Computed values

BaSrTe4 [P4/nbm]
functional: r2SCAN + SOC
valence-band spin-splitting energy: 0.00 meV
valence-band spin-splitting coefficient α: 0.00 eV Å
SOC-induced conduction-band spin splitting: 0.00 meV
conduction-band spin-splitting coefficient α: 0.00 eV Å

Ge3MoF9 [Cc]
functional: r2SCAN+U
Mo magnetic moment: 1.69 μB

Ca4P6O19 [P-1]
functional: r2SCAN shifted to the HSE06 gap
refractive index at 589 nm for light polarized at 55° to b: 1.61
refractive index at 589 nm for light polarized at 48° to b: 1.61
RI at 589 nm (vibration direction 37° from a): 1.62

LaYAgSn [F-43m]
functional: DFT-r2SCAN
E_form: -0.6 eV/atom

Sr4BiSe2 [Cmcm]
functional: r2SCAN+rVV10
shortest Sr–Se bond length: 3.03 Å
shortest Sr–Bi bond length: 3.36 Å

VNi12Al3 [P4/mmm]
functional: DFT-r2SCAN
density of states at the Fermi level: 0.52 per eV per atom

BaMnAgP [P4/nmm]
functional: DFT-r2SCAN
d ln M/d ln V: 0.45
incompressibility K: 44.9 GPa

Ba2HgO2At2 [C2/m]
functional: r2SCAN+rVV10 shifted to the HSE06 gap
direct absorption edge (α = 1 μm⁻¹): 3.86 eV
calculated absorption onset relative to the band gap: 0.38 eV
direct absorption edge (α = 10 μm⁻¹): 4.39 eV
direct-transition absorption coefficient α(589 nm): 0.00 per μm
limiting efficiency of a 0.5-micrometre-thick solar cell based on the direct absorption spectrum: 0.2 %

Zr3Rh4Sn [Pm]
functional: DFT-r2SCAN
shortest Zr–Rh bond length: 2.61 Å
shortest Rh–Sn bond length: 2.69 Å

Cu2ZnSiSeS3 [Cm]
functional: DFT-r2SCAN
average electron effective mass: 0.23 m₀

Sr3Ga10TiO20 [C2/m]
functional: DFT-r2SCAN
E_form: -2.4 eV/atom

MgZn2As2 [P-3m1]
functional: DFT-r2SCAN
ratio of bulk modulus to shear modulus: 1.94
compressional wave velocity: 4.70 km s⁻¹
transverse acoustic velocity: 2.60 km s⁻¹
average sound velocity: 2.89 km s⁻¹
Debye temperature: 323 K
minimum lattice thermal conductivity: 0.77 W/m-K

La2Au4ZnSn [P-3m1]
functional: DFT-r2SCAN
abs. cross section per particle volume (small sphere in water, 400–700 nm): 22 μm²/μm³
abs. cross section per particle volume (small sphere in water, 700–1350 nm): 6.7 μm²/μm³

ZrRh6Ge3P [P-6m2]
functional: DFT-r2SCAN
elastic constant C11: 335 GPa
elastic constant C12: 156 GPa
elastic constant C13: 169 GPa
elastic constant C33: 302 GPa
elastic constant C44: 89.9 GPa

Sc3Pd2Ga [P4/mmm]
functional: DFT-r2SCAN
abs. cross section per particle volume (small sphere in water, 400–700 nm): 24 μm²/μm³
abs. cross section per particle volume (small sphere in water, 700–1350 nm): 7.2 μm²/μm³

Sr2EuReO6 [P21/c]
functional: DFT-r2SCAN
magnitude of the spin contribution to the europium magnetic moment in the presence of SOC: 6.26 μB
magnitude of the spin contribution to the rhenium magnetic moment in the presence of SOC: 0.69 μB
net spin magnetic moment including spin–orbit interaction: 7.92 μB per formula unit